At the r2SCAN on r2SCAN+rVV10 geometries level, HfS2 (P-3m1) with 11.1% of the Hf sites occupied by V (1.7×10²¹ cm⁻³) (ordered uncharged dopants in a bulk layered crystal, r2SCAN+rVV10-optimized lattice of the undoped material, spin-orbit effects ignored) (remark: not checked against measurements) shows a dopant-induced shift of the lowest split conduction-band-edge level in the minority spin channel of -0.151 eV, a share of the minority-spin CBM spectral weight carried by the lowest split level of 60 %, a doping-induced shift of the second-lowest level of the split conduction band edge (minority spin) of 0.226 eV and a spectral weight of the second-lowest-energy component of the split conduction band minimum in the minority-spin channel of 34 %.